Bi2Sb2Se3TeS2 [Cm] by SevenNet-l3i5+D3(BJ) (machine-learned potential) → V/N 27.3 Å³ per atom
ordered PbS₀.₅Se₀.₅ [R-3m, no. 166] by rev-vdW-DF2 → V/N 28.9 Å³ per atom
ordered Sn₀.₂₅Si₀.₂₅Ge₀.₅ [P3m1, no. 156] by PET-OMAD-S (machine-learned potential) → V/N 24.7 Å³ per atom
Ru₃Pt [Imm2, no. 44] by DFT (PBEsol) → V/N 13.7 Å³ per atom